DFT results

Q: What does rSCAN give for Ni4MgSn (No. 187) (at 10 GPa)?
A: The N(E) within ~0.2 eV of E_F is 0.577 states/eV per atom.

Task: estimate the DFT-PBEsol result for a nanosheet of LuLaTe6 (+2.4% biaxial strain in its plane) (remark: doubtful).
Answer: N(E) within ~0.2 eV of E_F 0.309 states/eV per atom

Q: What does DFT-r2SCAN give for WAsI (P-6m2)?
A: The N(E) within ~0.2 eV of E_F is 0.920 states/eV per atom.

Task: estimate the DFT (LDA) result for Ta2WMo2 (No. 12) (+1.5% biaxial strain in the (001) plane, other dimensions held).
Answer: N(E) within ~0.2 eV of E_F 0.506 states/eV per atom

Q: What does DFT (LDA) give for NaCsNbSe2 (No. 156)?
A: The N(E) within ~0.2 eV of E_F is 0.562 states/eV per atom.

Task: estimate the DFT-PBE result for Nb2CN (No. 164) (+1% biaxial strain in the (0001) plane).
Answer: N(E) within ~0.2 eV of E_F 0.444 states/eV per atom

Task: estimate the optB88-vdW result for Ni2GeSi (No. 11) (-1% biaxial strain in the (001) plane).
Answer: N(E) within ~0.2 eV of E_F 0.277 states/eV per atom

Q: What does DFT-PBE give for VMoSe5 (I4mm)?
A: The N(E) within ~0.2 eV of E_F is 0.730 states/eV per atom.

Q: What does DFT-PBE give for MgCd2 (Fd-3m) (on the lattice of MgZn2)?
A: The N(E) within ~0.2 eV of E_F is 0.200 states/eV per atom, the VRH shear modulus G is 76.12 GPa, the VRH Young's modulus is 202.1 GPa, the C11 is 259.9 GPa, the C12 is 163.3 GPa and the C44 is 103.3 GPa.

Task: estimate the DFT-PBEsol result for WRu2Al (No. 123).
Answer: N(E) within ~0.2 eV of E_F 0.578 states/eV per atom and mean Fermi velocity ⟨v_F⟩ 4.831 10⁵ m/s

Q: What does DFT (LDA) give for CuSnO2 (P4mm) (remark: doubtful)?
A: The N(E) within ~0.2 eV of E_F is 0.422 states/eV per atom.

Q: What does LDA (VWN) give for SnCSi6 (No. 160) (+1.5% biaxial strain in the (0001) plane) (remark: doubtful)?
A: The N(E) within ~0.2 eV of E_F is 0.092 states/eV per atom.

Task: estimate the DFT-PBEsol result for TaNb2VC2 (No. 8) (+3.6% uniaxial strain along [100], other dimensions held).
Answer: N(E) within ~0.2 eV of E_F 0.396 states/eV per atom

Q: What does DFT-PBE give for Ta4Al3Ru (No. 229)?
A: The N(E) within ~0.2 eV of E_F is 0.922 states/eV per atom.

Task: estimate the DFT-PBEsol result for Ga3Te2S (No. 139) (at 3 GPa).
Answer: N(E) within ~0.2 eV of E_F 0.393 states/eV per atom

Q: What does DFT-PBEsol give for Pb2BiVO6 (No. 123) (at 2 GPa) (remark: not the ground state; doubtful)?
A: The N(E) within ~0.2 eV of E_F is 0.218 states/eV per atom and the spin polarization near the Fermi level is 74.00 %.

Q: What does DFT (LDA) give for MnNiSSe (No. 26)?
A: The N(E) within ~0.2 eV of E_F is 0.426 states/eV per atom, the spin polarization near the Fermi level is 77.54 % and the largest local spin magnetic moment μ_spin is 3.607 μB.

Q: What does DFT-PBE give for Cu2AuIn (F-43m)?
A: The N(E) within ~0.2 eV of E_F is 0.264 states/eV per atom and the mean Fermi velocity ⟨v_F⟩ is 12.85 10⁵ m/s.

Task: estimate the PBEsol+D3(BJ) result for Li2AgSn (F-43m).
Answer: N(E) within ~0.2 eV of E_F 0.245 states/eV per atom and mean Fermi velocity ⟨v_F⟩ 10.62 10⁵ m/s

Q: What does vdW-DF-C09 give for AsGaSe2Te (R3m)?
A: The N(E) within ~0.2 eV of E_F is 0.147 states/eV per atom.

Q: What does DFT-PBEsol give for HfWSi4 (C2/m)?
A: The N(E) within ~0.2 eV of E_F is 0.289 states/eV per atom.

Q: What does rev-vdW-DF2 give for CdGePBi (R3m) (remark: doubtful)?
A: The N(E) within ~0.2 eV of E_F is 0.290 states/eV per atom.

Task: estimate the DFT-PBEsol result for γ-TiCu (-3% uniaxial strain along [001], other dimensions held).
Answer: N(E) within ~0.2 eV of E_F 0.588 states/eV per atom and mean Fermi velocity ⟨v_F⟩ 3.702 10⁵ m/s

Task: estimate the DFT-r2SCAN result for rock-salt hafnium monocarbide (+1.12% shear strain between [001] and [110]).
Answer: N(E) within ~0.2 eV of E_F 0.121 states/eV per atom, strain energy per atom 0.941 meV/atom and shear component of the stress tensor 2.155 GPa

Task: estimate the rev-vdW-DF2 result for WTiS3Se (No. 156) (at 3 GPa).
Answer: N(E) within ~0.2 eV of E_F 0.284 states/eV per atom

Task: estimate the SCAN result for CdSe (Fm-3m) (remark: doubtful).
Answer: N(E) within ~0.2 eV of E_F 0.082 states/eV per atom

In experiments on unstrained Ni3Fe (phase not stated), the ordered moment is 2.91 μB (for Fe).
Task: estimate the PW91 result for Ni3Fe (No. 166) (-1.5% biaxial strain in the (0001) plane).
Answer: N(E) within ~0.2 eV of E_F 1.115 states/eV per atom, mean Fermi velocity ⟨v_F⟩ 2.896 10⁵ m/s, spin polarization near the Fermi level -67.22 % and largest local spin magnetic moment μ_spin 2.467 μB

Q: What does WC give for NbVO4 (Cmmm) (+1.5% uniaxial strain along [001])?
A: The N(E) within ~0.2 eV of E_F is 0.642 states/eV per atom, the spin polarization near the Fermi level is 90.91 % and the largest local spin magnetic moment μ_spin is 1.678 μB.

Q: What does DFT-PBEsol give for Ti4Al2CN (P-3m1) (+2.25% biaxial strain in the (0001) plane)?
A: The N(E) within ~0.2 eV of E_F is 0.410 states/eV per atom, the strain energy per atom is 12.36 meV/atom and the average in-plane normal stress (+ tensile, − compressive) is 6.628 GPa.

Q: What does PW91 give for LuNi4Sn (F-43m) (+1% biaxial strain in the (001) plane)?
A: The N(E) within ~0.2 eV of E_F is 0.889 states/eV per atom.

Q: What does rev-vdW-DF2 give for TiPtSe4 (P2/m) (at 8 GPa) (remark: doubtful)?
A: The N(E) within ~0.2 eV of E_F is 0.305 states/eV per atom.

Q: What does DFT-r2SCAN give for RuAl2Co (No. 225) (at 10 GPa)?
A: The N(E) within ~0.2 eV of E_F is 0.349 states/eV per atom and the mean Fermi velocity ⟨v_F⟩ is 6.461 10⁵ m/s.